Q: What does SCAN give for Re₃MoSb₂S₄ (Pm, No. 6) (remark: doubtful: it includes the strain energy of another functional's geometry)?
A: The mixing energy relative to Mo₂SbS₂ and Re₂SbS₂ in the P21/m structure is -26.34 meV/atom.